Computed values

GGA-PBEsol run on barium hafnium tin oxide Ba₄Hf₃SnO₁₂ (#123) finished: volume = 14 Å³ per atom
N12 run on Li2RhGa (F-43m), +2.4% biaxial strain in the (001) plane (remark: doubtful) finished: energy relative to the unstrained cell = 4.615 meV/atom
GGA-PBEsol run on Si₅S₆ (#12) finished: volume = 17 Å³ per atom
DD-PBE0 run on sodium cadmium bromide NaCdBr₃ (#148) finished: calculated smallest direct gap = 5.187 eV
GGA-PBEsol run on lanthanum manganese rhodium boride La₂Mn₄RhB₄ (#69) finished: volume = 13 Å³ per atom
r²SCAN run on BiSbTe2O7 (C2/c) finished: electron effective mass = 0.70 electron masses
GGA-PBEsol run on Sc4SSe5 (C2/m) finished: density of states within about 0.2 eV of the Fermi level = 0.156 states/eV per atom
r²SCAN run on Zr-Ir-Cu compound Zr₃Ir₂Cu (#65), uniaxial [001] strain of -1.5% (remark: doubtful) finished: energy relative to the unstrained cell = 2.060 meV/atom
r²SCAN run on Ni-Ag-Bi compound NiAgBi₄ (#123) finished: density of states within about 0.2 eV of the Fermi level = 0.405 states/eV per atom
HSE run on Ba4AsBr5 (Immm) finished: calculated smallest direct gap = 2.283 eV
HSEsol run on yttrium indium titanium oxide YInTi₂O₇ (#74) finished: calculated band gap = 2.8 eV
PET-OMat-S (machine-learned potential) run on Li₂SiSeO₆ (#146) finished: bulk modulus = 94 GPa
r2SCAN+D3(BJ) run on Na₂H₁₆SO₁₂ (#2), under biaxial strain of +2.25% in the (001) plane finished: energy relative to the unstrained cell = 1.246 meV/atom, mean in-plane stress, positive in tension = 1.000 GPa
GGA-PBEsol run on ZnGa₂S₂TeSe (#1) finished: hole mass (harmonic mean over directions) = 0.301 m_e, median energy of the optical transitions = 4.783 eV
SevenNet-0 (machine-learned potential) run on lutetium copper oxide LuCuO₃ (#221) finished: volume = 10 Å³ per atom
GGA-PBEsol run on GdOH (#166), under biaxial strain of +1.5% in the (0001) plane finished: volume = 13 Å³ per atom
DFT-LDA run on Mn2FeSi (I4/mmm) finished: lowest optical phonon at the zone centre (negative if imaginary) = 171.7 cm⁻¹
LDA (VWN) run on europium platinum germanide EuPtGe₃ (#107) (remark: doubtful: the average over energy may be far from the value at the Fermi level itself, and can even change the other way) finished: density of states within about 0.2 eV of the Fermi level = 0.692 states/eV per atom, spin polarisation near the Fermi level = 52.94 %
GGA-PBEsol run on CrVHfN3 (P3m1) finished: volume = 9 Å³ per atom
PET-OMAD-S (machine-learned potential) run on MgCu₂GeSe₄ (#82) finished: formation energy = -0.5 eV per atom
r²SCAN run on potassium silver titanium sulfide K₂Ag₂TiS₄ (#1) (remark: doubtful) finished: electron effective mass = 5.83 electron masses
r²SCAN run on Sr-Zn-In compound SrZnIn₃ (#107) finished: formation energy = -0.4 eV per atom
PET-OMat-S (machine-learned potential) run on tungsten vanadium oxide WV₃O₈ (#71) finished: bulk modulus = 198 GPa
GGA-PBEsol run on Ir-Cu-Al compound Ir₃CuAl₄ (#10) finished: reflectance at 589 nm = 50.78 %, refractive index at 589 nm = 2.874, extinction coefficient at 589 nm = 2.889, refractive index at 193 nm = 2.034, extinction coefficient at 193 nm = 2.017
r²SCAN run on sodium cobalt iridium telluride Na₄Co₃IrTe₈ (#166), in the unit cell of Ag₄Co₃IrTe₈ finished: density of states within about 0.4 eV of the Fermi level = 0.214 states/eV per atom
MS1 run on WSnS₂Se₂ (#160) (remark: doubtful: it includes the strain energy of another functional's geometry) finished: formation energy = -0.2 eV per atom
rVV10 run on C₃H₉ClSi (#11) finished: electron effective mass = 0.53 electron masses
PET-OMAD-S+D3(BJ) (machine-learned potential) run on C₁₆H₄I₄N₄ (#2) finished: lowest optical phonon at the zone centre (negative if imaginary) = 41.71 cm⁻¹
PBEsol+DMFT run on CaCo3CuB (P6/mmm), +0.75% biaxial strain in the (0001) plane finished: largest lasting moment of a d shell in the paramagnet = 0.526 μB, largest instantaneous moment of a d shell = 1.461 μB, mass enhancement of the quasiparticles = 1.977
GGA-PBEsol run on hafnium vanadium aluminum nitride HfVAl₂N₂ (#38) finished: volume = 12 Å³ per atom
r2SCAN+rVV10 run on phenanthrene (C₁₄H₁₀) finished: hole mass (harmonic mean over directions) = 2.182 m_e
GGA-PBEsol run on palladium germanide Pd₅Ge (#67) finished: lowest optical phonon at the zone centre (negative if imaginary) = -68.97 cm⁻¹